{"compound": "polar orthorhombic (Pca21) HfO2 with Gd on 6.25% of the cation sites, Si on 3.12% of the cation sites and compensating vacancies on 1.56% of the O sites", "system": "stress-free, one quasi-random Hf29Gd2SiO63 cell, uniform polarization reversal with oxygen crossing the cation planes, through Pbcm", "method": "DFT (PBEsol)", "remark": "not checked against measurements", "switching barrier E_b [meV per formula unit]": 144.3, "total energy change on polarization reversal with the dopant configuration frozen [meV per formula unit]": 10.9, "half the switched polarization along c [μC/cm²]": 70.3}
{"compound": "Pca2₁ ZrO₂ with 3.12% Ta on cation sites and 1.56% N on anion sites", "system": "mechanically free, single SQS configuration Zr₃₁TaO₆₃N, uniform polarization flip, spacer layers turn polar and polar layers turn into spacers", "method": "DFT (r2SCAN)", "remark": "not checked against measurements; another path to the same state is lower", "switching barrier E_b [meV per formula unit]": 74.0}
{"compound": "polar orthorhombic Hf₀.₅Zr₀.₅O₂ (space group 29) with a cation-site Si fraction of 6.25%", "system": "(001) epitaxial film, biaxial strain of -3%, alloy modelled by one Hf₁₅Zr₁₅Si₂O₆₄ SQS, spatially uniform switching where the spacer layers turn polar and the polar layers turn into spacers", "method": "DFT (LDA)", "remark": "not checked against measurements", "switching barrier E_b [meV per formula unit]": 55.4, "total energy change on polarization reversal with the dopant configuration frozen [meV per formula unit]": 2.6, "half the switched polarization along c [μC/cm²]": 57.8}
{"compound": "polar orthorhombic (Pca21) HfO₂", "system": "(011) film, -1% biaxial strain, lowest-barrier unconstrained switching path found, 32 f.u.", "method": "DFT (r2SCAN)", "remark": "not checked against measurements", "switching barrier E_b [meV per formula unit]": 36.5}
{"compound": "Zn-Si co-doped wurtzite AlN with 8.33% Zn and 8.33% Si on the cation sites", "system": "(0001) thin film, -2% epitaxial strain, one Al₄₀Zn₄Si₄N₄₈ SQS supercell, lowest unconstrained path found for ferroelectric switching of 48 f.u.", "method": "HSE06 on r2SCAN+rVV10 geometries", "remark": "not checked against measurements", "switching barrier E_b [meV per formula unit]": 90.4}
{"compound": "wurtzite-type Al₀.₆₇Sc₀.₃₃N with boron substituted on 8.33% of the cation sites", "system": "0% biaxially strained (0001) film, disorder represented by a single Al₂₈Sc₁₆B₄N₄₈ SQS, concerted polarization flip through the flat-layered hexagonal structure", "method": "DFT (r2SCAN)", "remark": "not checked against measurements", "switching barrier E_b [meV per formula unit]": 213.2, "total energy change on polarization reversal with the dopant configuration frozen [meV per formula unit]": 23.0}
{"compound": "Hf₀.₅Zr₀.₅O₂:Sm (Pca2₁, 6.25% cation-site substitution, 1.56% of O sites vacant for charge balance)", "system": "mechanically free, single SQS configuration Hf₁₅Zr₁₅Sm₂O₆₃, uniform polarization flip, spacer layers turn polar and polar layers turn into spacers", "method": "DFT (r2SCAN)", "remark": "not checked against measurements", "switching barrier E_b [meV per formula unit]": 48.3, "total energy change on polarization reversal with the dopant configuration frozen [meV per formula unit]": 19.6, "half the switched polarization along c [μC/cm²]": 45.7}
{"compound": "Mg-Ta co-doped wurtzite AlN with 16.7% Mg and 8.33% Ta on the cation sites", "system": "unstressed, one Al₃₆Mg₈Ta₄N₄₈ SQS, +P to −P along the lowest unconstrained path located, 48 f.u. switched", "method": "r2SCAN+rVV10", "remark": "not checked against measurements", "switching barrier E_b [meV per formula unit]": 81.0}
{"compound": "polar orthorhombic (Pca21) HfO2 with Ti on 6.25% of the cation sites", "system": "(111) film at +1% biaxial strain, one quasi-random Hf30Ti2O64 cell, uniform polarization reversal with the polar and spacer layers swapping roles", "method": "DFT (LDA)", "remark": "not checked against measurements", "switching barrier E_b [meV per formula unit]": 96.0, "total energy change on polarization reversal with the dopant configuration frozen [meV per formula unit]": 0.0, "half the switched polarization along c [μC/cm²]": 54.8}
{"compound": "HfO₂:(La,Mo) in the polar Pca2₁ phase, on 6.25% and 3.12% of cation sites respectively", "system": "fully relaxed, one Hf₂₉La₂MoO₆₄ SQS, uniform shift-across (SA) switching path through Pbcm, O passing through the cation planes", "method": "DFT (r2SCAN)", "remark": "not checked against measurements", "switching barrier E_b [meV per formula unit]": 163.6, "total energy change on polarization reversal with the dopant configuration frozen [meV per formula unit]": 5.4, "half the switched polarization along c [μC/cm²]": 69.8}
{"compound": "wurtzite AlN with Cr on 33.3% of the cation sites", "system": "stress-free, one quasi-random Al32Cr16N48 cell, uniform polarization reversal through the layered hexagonal structure", "method": "DFT (r2SCAN)", "remark": "not checked against measurements; a structure has almost no gap, so the k-mesh may be too coarse; an electronic state is unsure", "switching barrier E_b [meV per formula unit]": 57.1, "total energy change on polarization reversal with the dopant configuration frozen [meV per formula unit]": 2.4}
{"compound": "wurtzite-type Al₀.₇₅Sc₀.₂₅N with lanthanum substituted on 16.7% of the cation sites", "system": "+2% biaxially strained (0001) film, disorder represented by a single Al₂₈Sc₁₂La₈N₄₈ SQS, concerted polarization flip through the flat-layered hexagonal structure", "method": "r2SCAN+rVV10", "remark": "not checked against measurements", "switching barrier E_b [meV per formula unit]": 221.7, "total energy change on polarization reversal with the dopant configuration frozen [meV per formula unit]": -4.9, "half the switched polarization along c [μC/cm²]": 93.2}